DFT results

rhombohedral Ta6MnAl6 (R-3m, No. 166) / r2SCAN meta-GGA / bulk modulus B0: 173 GPa
hexagonal BiPt3O8 (P6_3mc, No. 186) / r2SCAN meta-GGA / bulk modulus B0: 99 GPa
orthorhombic Ta4WMo3 (Pmmm, No. 47) / r2SCAN meta-GGA / bulk modulus B0: 244 GPa
orthorhombic HfPd (Cmcm, No. 63) / r2SCAN meta-GGA / bulk modulus B0: 160 GPa
tetragonal Mg5Pt4Ag (P4/mmm, No. 123) / r2SCAN meta-GGA / bulk modulus B0: 114 GPa
tetragonal Mn2B (I4/mcm) / r2SCAN meta-GGA / bulk modulus B0: 218 GPa
tetragonal CrMn2Co (P4/mmm, No. 123) / r2SCAN meta-GGA / bulk modulus B0: 120 GPa
hexagonal BaAuBi (P-6m2, No. 187) / r²SCAN+rVV10 / bulk modulus B0: 47 GPa